Computed values

| Crystal | Symmetry | Case | Theory | Remark | Result |
|---|---|---|---|---|---|
| alpha-quartz silica | P3221 | Hf–F defect pair (Hf_Si–F_i), charge -1, atom: Hf with 4 O at 1.95 to 2.00 Å and 1 F at 2.00 Å, part of the defect | HSE06 ΔSCF on r2SCAN geometries | such values missed their lab check, which had only other elements; the frozen core may make Hf's shifts 10 to 20% too large | Hf 4f core-level binding energy shift relative to substitutional Hf on the Si site in charge state 0 -1.38 eV |
| step in which adsorbed CH3NCH and adsorbed O react to give adsorbed CH3NC and adsorbed OH on Ru(0001) | - | - | rev-vdW-DF2 | not checked against measurements | ΔE_rxn (species adsorbed separately) 0.79 eV |
| substrate-free ZrO2 film 6 cation layers thick, cut parallel to the (110) plane of the tetragonal P42/nmc crystal | - | symmetry-constrained bare slab at +1.5% biaxial strain, indexed to a 3.6 × 3.6 × 5.2 Å cell | r2SCAN+rVV10 | not checked against measurements; keeps its phase only while its symmetry is held | average bond length in cation layer 1 from the surface (averaged over both surfaces) 2.100 Å; average bond length in cation layer 2 from the surface (averaged over both surfaces) 2.160 Å; average bond length in cation layer 3 from the surface (averaged over both surfaces) 2.152 Å |
| polar orthorhombic (Pca21) HfO2 | - | (001) film at -2% biaxial strain, uniform polarization reversal through the tetragonal structure | PBEsol | not checked against measurements | polarisation switching barrier 83.0 meV per formula unit; c-axis spontaneous polarization, half the polarization change on switching 60.4 μC cm⁻² |
| a-InGaZnO4 at a low density of 5.24 g/cm³ | - | O atom (neighbours Ga at 1.82 Å (which has 4 O), Ga at 1.87 Å (3 O), In at 2.24 Å (6 O); 3.09 Å from the defect) at an O vacancy (charge +1; the missing O was bonded to 2 Ga and 1 Zn; nearest metals Zn at 1.8 Å, Ga at 1.8 Å, Ga at 2.8 Å, Ga at 3.7 Å and In at 3.9 Å) | HSE06 on r2SCAN geometries | not checked against measurements; a learned potential made the glass; this form is never the stable one in HSE06 | ¹⁷O a_iso -48.5 MHz; smallest-magnitude ¹⁷O A-tensor principal component -36.9 MHz; oxygen-17 principal hyperfine parameter A of intermediate magnitude -37.7 MHz; largest-magnitude principal value of the ¹⁷O hyperfine tensor -71.0 MHz |
| α-alumina | - | interstitial Al (Al_i), charge +2, spin 1/2, about C3 symmetry, nucleus: Al with 6 O at 1.91 to 1.99 Å and 1 Al at 2.25 Å, part of the defect, 2.25 Å from the atom with the most spin | r2SCAN on HSE06 geometries | this charge is never the stable one; the isotropic part lacks core polarization | ²⁷Al isotropic hyperfine coupling constant 579 MHz; b(²⁷Al) = (A∥ − A_iso)/2 28.9 MHz |
| isolated neutral F–Bi diatomic system | - | ΔE = E_pair − ΣE_atom, lowest electronic state identified | scalar-relativistic ωB97M-V | not checked against measurements | interatomic potential at 0.6 Å 657.9 eV; interatomic potential at 0.7 Å 385.6 eV; interatomic potential at 0.8 Å 236.0 eV |
| wet-etch step in which aqueous HF2⁻ breaks the Sn-O bond of the SnO2 cluster model Sn(OH)3-OSn(OH)3 | - | no further explicit waters, etchant at 1 mol/L, a path on which the metal first binds the new group | LC-ωPBE-D3(BJ)/SMD//B3LYP-D4 | this method missed its lab check; includes the metal's uptake of water; the metal may hold too few waters; with so few waters the separated reactants lie too high, so the etchant seems too reactive; forms with a further bridge, which can be much lower, were left out | G_rel of the reactant complex (RC) at 25 °C, with the infinitely separated reactants set to zero -8.5 kJ mol⁻¹; free energy of TS1 (Sn–F formation with H transfer) relative to the isolated reactants at 25 °C -1.7 kJ mol⁻¹; ΔG(INT) relative to isolated reactants (bond unbroken, new metal-bound group other than H₂O, T = 25 °C) -54.5 kJ mol⁻¹; relative Gibbs energy of TS2 (Sn-O cleavage and H transfer, 25 °C, separated reactants = 0) 21.9 kJ mol⁻¹; relative free energy of the product complex (PC) at 25 °C, with the sum of the isolated reactants set to zero -66.6 kJ mol⁻¹ |
| silicon | - | C–Cr defect pair (C_Si–Cr_i), charge 0, spin 2, about Cs symmetry, nucleus: Si with 4 Si at 2.36 Å, 3.3 Å from the atom with the most spin | HSE06 | the isotropic part lacks core polarization | eigenvalue of A(²⁹Si) closest to zero -7.78 MHz; ²⁹Si A-tensor principal component of second-largest magnitude -8.57 MHz; ²⁹Si principal hyperfine coupling constant of largest magnitude -9.12 MHz |
| Mo(110) (clean surface) | - | reaction [C4H9O3P]H* + Hf(NMe2)4 → [C4H9O3P]Hf(NMe2)3* + HNMe2 (Hf(NMe2)4 = tetrakis(dimethylamido)hafnium) at a full inhibitor layer of butylphosphonic acid (bound by BuPO3H2 → PC4H10O3* + ½ H2; 5.9 per nm²), less one molecule per cell,, 10 Pa gas pressure, 1.54 nm² cell | transition-state theory on optB88-vdW//r2SCAN+rVV10 | not checked against measurements; a structure isn't fully relaxed; from a constrained structure, not a true saddle; the final products' energy is unknown; the reference layer relaxed to a lower form; with estimated vibrations | common logarithm of the net per-site reaction rate in s⁻¹ at 150 °C, competition from other reactions ignored -41.9; common logarithm of the net per-site reaction rate in s⁻¹ at 250 °C, competition from other reactions ignored -35.1; common logarithm of the net per-site reaction rate in s⁻¹ at 350 °C, competition from other reactions ignored -30.4 |
| S at the fcc Ag Σ9 (221)[1-10] symmetric tilt GB | - | most energetically favourable interstice, solute density of one atom per 0.76 nm² | r²SCAN | this method missed its lab check | segregation energy relative to a substitutional site in bulk Ag (negative = favorable segregation) -0.20 eV |
| perovskite SrTiO3 with 3 Ba for Sr in 4 formula units | - | lowest arrangement found, (001) film clamped to the lattice of LaNiO3, space group P4mm, pseudocubic axes a ≤ b | r2SCAN+rVV10 | not checked against measurements; for one orientation of the dopants | cell length a 3.806 Å; lattice parameter b 3.806 Å; unit-cell dimension c 4.315 Å; Vf.u. 62.50 Å3; mean angle subtended at a shared anion by adjacent octahedral cations 169.0 ° |
| SiHF3 on MnP-type RhSi(011), Si-terminated, in the b < a < c axis setting | - | - | detailed balance with unit sticking on optB88-vdW//rev-vdW-DF2 | the same calculation in rev-vdW-DF2 missed its lab check on binding energies | log10 of the desorption rate constant in s⁻¹ at 200 °C 12.2; log10 of the desorption rate constant in s⁻¹ at 300 °C 12.6; log10 of the desorption rate constant in s⁻¹ at 400 °C 12.8 |
| 4H-silicon carbide | P63mc | vacancy–O defect pair (Va_Si–O_i), 4H polytype, charge +1, spin 1/2, on the hexagonal site of Si, about Cs symmetry, nucleus: Si with 4 C at 1.88 to 1.89 Å, 4.59 Å from the atom with the most spin | PBEsol on HSE06 geometries | a lower, rearranged state exists | spin density integrated over the atom's Voronoi cell 0.007 electrons |
| amorphous 1:3:2 indium-gallium-zinc oxide | - | Ga atom (bonded to 4 O; 2.47 Å from the defect) at an O vacancy holding two H (charge +2; as one H on metal and a hydroxyl; the missing O was bonded to 2 In and 1 Ga; nearest metals Ga at 1.9 Å, In at 2.1 Å, In at 2.2 Å, Ga at 3.2 Å and Ga at 3.2 Å) | LAK on r2SCAN geometries | such values missed their lab check; a learned potential made the glass | C_Q(⁷¹Ga) 17.3 MHz |
| beta-silicon nitride | P63/m | interstitial Mg (Mg_i), defects of charge +2 at 1×10²⁰ cm⁻³, 300 K, single-mode relaxation time approximation, no scattering by free electrons or holes | HSE06 (partly with r2SCAN force constants) + T-matrix and Boltzmann transport | the same calculation in r2SCAN missed its lab check on dopants that give free carriers; the defect's scattering is probably a little low; this method makes the pure crystal's conductivity far too high; rough, as an atom is too loosely held to be harmonic | frequency at which the cumulative κL reaches 50% of its total 4.5 THz; MFP at the 50% point of the phonon thermal conductivity accumulation function 260 nm |
| clean Ge(001)-2×1 | - | reaction SiH3Cl(g) → SiH2Cl* + H* (dissociative adsorption) at the two atoms of one dimer (bare Ge and bare Ge), 2.56 nm² cell | transition-state theory on HSE06-D3(BJ)//r2SCAN+rVV10 | r2SCAN+rVV10 missed its lab check on barriers | log10 of the number of barrier crossings per second per free site from the gas at 1 Torr, 300 °C 1.5; log10 of the number of barrier crossings per second per free site from the gas at 1 Torr, 400 °C 1.6; log10 of the number of barrier crossings per second per free site from the gas at 1 Torr, 500 °C 1.7; log k (base 10, s⁻¹) referenced to the adsorbed state, T = 300 °C 8.3; log k (base 10, s⁻¹) referenced to the adsorbed state, T = 400 °C 8.8; log k (base 10, s⁻¹) referenced to the adsorbed state, T = 500 °C 9.3 |
| gaseous BHBr | - | name: bromohydridoboron | ωB97M-V without VV10//ωB97X-D3(BJ) | - | electric dipole moment 0.49 D |
| gas-phase dissociation BMe(NH3)⁺ → B(NH3) + CH3⁺ | - | - | ωB97M-V//ωB97X-D3(BJ) | not checked against measurements | dissociation energy (T = 0 K) 7.66 eV |
| aqueous cleavage of the Si-O bond of Si(OH)3-OPO(OH)2 (a cluster model of phosphosilicate glass) by HF with H3O⁺ | - | microsolvated by 3 additional H2O, c(preassociated etchant) = 1 mol/L, associative path | PBE0-D3(BJ)/SMD//B3LYP-D4 | this method missed its lab check; the change with temperature is unreliable | log10 of the Eyring rate constant per bond (s⁻¹) at 80 °C and 1 M preassociated etchant 6.7 |
| gaseous NEt | - | name: ethylnitrene | CCSD(T)//ωB97X-D3(BJ) | not checked against measurements; spin-contaminated | E(neutral) − E(anion) with both at the neutral equilibrium geometry 0.01 eV; anion vertical detachment energy 0.21 eV |
| WO3 | P21/c | Mo on W's site | HSE06 | not converged with the cell's size; less sure for a partly filled d or f shell; the carriers may be the host's own; the host's gap is unsure; a less sure level | (0/2-) level relative to the valence band maximum 2.60 eV; (0/2-) level's depth below the conduction band minimum 0.51 eV |
| rutile-based superlattice of TiO2 and SnO2 layered parallel to the (110) plane | - | period of 1 + 3 cation planes, relaxed to zero stress, space group Pm, axes a ≤ b referred to the ideal rutile cell | LDA | the same calculation in r2SCAN+rVV10 missed its lab check; undoped rutile TiO2 comes out much too soft | soft-mode frequency (E ∥ a) 217 cm-1; frequency of the b-polarised soft phonon 217 cm-1; frequency of the c-polarised soft phonon 73 cm-1; fractional soft-mode contribution to ε_ion along a 0.16; proportion of the ionic dielectric response along b arising from the soft phonon 0.16; soft-mode share of the c-axis lattice permittivity 0.47 |